formula, symmetry, method, result
HfSeS, P21/m, r2SCAN+rVV10, rms atomic displacement of hafnium per Cartesian direction at 298 K 0.092 Å; rms atomic displacement of selenium per Cartesian direction at 298 K 0.087 Å; rms atomic displacement of sulfur per Cartesian direction at 298 K 0.088 Å
tetragonal YScV2O8, I-4m2, DFT (r2SCAN), rms atomic displacement of yttrium per Cartesian direction at 298 K 0.072 Å; rms atomic displacement of scandium per Cartesian direction at 298 K 0.084 Å; rms atomic displacement of vanadium per Cartesian direction at 298 K 0.072 Å; rms atomic displacement of oxygen per Cartesian direction at 298 K 0.102 Å
triclinic CaCrP2O7, P-1, r2SCAN+U, rms atomic displacement of calcium per Cartesian direction at 298 K 0.104 Å; rms atomic displacement of chromium per Cartesian direction at 298 K 0.084 Å; rms atomic displacement of phosphorus per Cartesian direction at 298 K 0.077 Å; rms atomic displacement of oxygen per Cartesian direction at 298 K 0.103 Å
cubic NiPt(CN)6 (nickel(II) hexacyanoplatinate(IV)), Fm-3m, DFT (r2SCAN), rms atomic displacement of nickel per Cartesian direction at 298 K 0.093 Å; rms atomic displacement of platinum per Cartesian direction at 298 K 0.087 Å; rms atomic displacement of carbon per Cartesian direction at 298 K 0.116 Å; rms atomic displacement of nitrogen per Cartesian direction at 298 K 0.134 Å
tetragonal MnGaGe, P4/nmm, DFT (r2SCAN), rms atomic displacement of manganese per Cartesian direction at 298 K 0.088 Å; rms atomic displacement of gallium per Cartesian direction at 298 K 0.098 Å; rms atomic displacement of germanium per Cartesian direction at 298 K 0.089 Å
hexagonal Al2(SeO3)3 (aluminium selenite), P6_3/m, DFT (r2SCAN), rms atomic displacement of aluminum per Cartesian direction at 298 K 0.088 Å; rms atomic displacement of selenium per Cartesian direction at 298 K 0.082 Å; rms atomic displacement of oxygen per Cartesian direction at 298 K 0.103 Å
orthorhombic Pr2TiO5, Pnma, DFT (r2SCAN), rms atomic displacement of praseodymium per Cartesian direction at 298 K 0.068 Å; rms atomic displacement of titanium per Cartesian direction at 298 K 0.067 Å; rms atomic displacement of oxygen per Cartesian direction at 298 K 0.084 Å
K2Ag4S3, C2/m, DFT (r2SCAN), rms atomic displacement of potassium per Cartesian direction at 298 K 0.147 Å; rms atomic displacement of silver per Cartesian direction at 298 K 0.172 Å; rms atomic displacement of sulfur per Cartesian direction at 298 K 0.139 Å
orthorhombic Ba4InTaO8, Cmmm, DFT (r2SCAN), rms atomic displacement of barium per Cartesian direction at 298 K 0.085 Å; rms atomic displacement of indium per Cartesian direction at 298 K 0.062 Å; rms atomic displacement of tantalum per Cartesian direction at 298 K 0.060 Å; rms atomic displacement of oxygen per Cartesian direction at 298 K 0.101 Å
Mg4MnO5, C2/m, r2SCAN+U, rms atomic displacement of magnesium per Cartesian direction at 298 K 0.065 Å; rms atomic displacement of manganese per Cartesian direction at 298 K 0.066 Å; rms atomic displacement of oxygen per Cartesian direction at 298 K 0.066 Å
orthorhombic TiAsTe, Immm, DFT (r2SCAN), rms atomic displacement of titanium per Cartesian direction at 298 K 0.067 Å; rms atomic displacement of arsenic per Cartesian direction at 298 K 0.074 Å; rms atomic displacement of tellurium per Cartesian direction at 298 K 0.070 Å
trigonal Ba3MnTa2O9 (barium manganese tantalate), P-3m1, r2SCAN+U, rms atomic displacement of barium per Cartesian direction at 298 K 0.080 Å; rms atomic displacement of manganese per Cartesian direction at 298 K 0.071 Å; rms atomic displacement of tantalum per Cartesian direction at 298 K 0.055 Å; rms atomic displacement of oxygen per Cartesian direction at 298 K 0.090 Å
Sr4MnF10, I4/m, r2SCAN+U, rms atomic displacement of strontium per Cartesian direction at 298 K 0.085 Å; rms atomic displacement of manganese per Cartesian direction at 298 K 0.101 Å; rms atomic displacement of fluorine per Cartesian direction at 298 K 0.118 Å
AgIn2SbTe2, Cmc21, r2SCAN+rVV10, rms atomic displacement of silver per Cartesian direction at 298 K 0.179 Å; rms atomic displacement of indium per Cartesian direction at 298 K 0.147 Å; rms atomic displacement of antimony per Cartesian direction at 298 K 0.142 Å; rms atomic displacement of tellurium per Cartesian direction at 298 K 0.136 Å
rhombohedral Y2CSe, R3m, DFT (r2SCAN), rms atomic displacement of yttrium per Cartesian direction at 298 K 0.069 Å; rms atomic displacement of carbon per Cartesian direction at 298 K 0.082 Å; rms atomic displacement of selenium per Cartesian direction at 298 K 0.076 Å
hexagonal Ba3InRuIrO9, P6_3mc, DFT (r2SCAN), rms atomic displacement of barium per Cartesian direction at 298 K 0.086 Å; rms atomic displacement of indium per Cartesian direction at 298 K 0.059 Å; rms atomic displacement of ruthenium per Cartesian direction at 298 K 0.058 Å; rms atomic displacement of iridium per Cartesian direction at 298 K 0.057 Å; rms atomic displacement of oxygen per Cartesian direction at 298 K 0.102 Å
rhombohedral ordered ZnSe0.75S0.25, R3m, DFT (r2SCAN), rms atomic displacement of zinc per Cartesian direction at 298 K 0.110 Å; rms atomic displacement of selenium per Cartesian direction at 298 K 0.096 Å; rms atomic displacement of sulfur per Cartesian direction at 298 K 0.093 Å
tetragonal FeIn2Se4 (iron diindium tetraselenide), I-42m, r2SCAN+rVV10, rms atomic displacement of iron per Cartesian direction at 298 K 0.125 Å; rms atomic displacement of indium per Cartesian direction at 298 K 0.117 Å; rms atomic displacement of selenium per Cartesian direction at 298 K 0.119 Å
monoclinic Zr2TaC2, C2/c, DFT (r2SCAN), rms atomic displacement of zirconium per Cartesian direction at 298 K 0.057 Å; rms atomic displacement of tantalum per Cartesian direction at 298 K 0.050 Å; rms atomic displacement of carbon per Cartesian direction at 298 K 0.062 Å
BaBiO(BO3), Pnma, DFT (r2SCAN), rms atomic displacement of barium per Cartesian direction at 298 K 0.093 Å; rms atomic displacement of bismuth per Cartesian direction at 298 K 0.091 Å; rms atomic displacement of boron per Cartesian direction at 298 K 0.093 Å; rms atomic displacement of oxygen per Cartesian direction at 298 K 0.108 Å
rhombohedral ordered Ba0.5Sr0.5O, R-3m, DFT (r2SCAN), rms atomic displacement of barium per Cartesian direction at 298 K 0.090 Å; rms atomic displacement of strontium per Cartesian direction at 298 K 0.085 Å; rms atomic displacement of oxygen per Cartesian direction at 298 K 0.100 Å
monoclinic Pa2N3Cl, C2/m, r2SCAN+rVV10, rms atomic displacement of protactinium per Cartesian direction at 298 K 0.067 Å; rms atomic displacement of nitrogen per Cartesian direction at 298 K 0.083 Å; rms atomic displacement of chlorine per Cartesian direction at 298 K 0.104 Å
shandite Ni3Sn2S2, -, DFT (r2SCAN), rms atomic displacement of nickel per Cartesian direction at 298 K 0.100 Å; rms atomic displacement of tin per Cartesian direction at 298 K 0.099 Å; rms atomic displacement of sulfur per Cartesian direction at 298 K 0.084 Å
monoclinic Cu3GeO2(PO4)2, P2_1/m, DFT (r2SCAN), rms atomic displacement of copper per Cartesian direction at 298 K 0.094 Å; rms atomic displacement of germanium per Cartesian direction at 298 K 0.070 Å; rms atomic displacement of phosphorus per Cartesian direction at 298 K 0.069 Å; rms atomic displacement of oxygen per Cartesian direction at 298 K 0.097 Å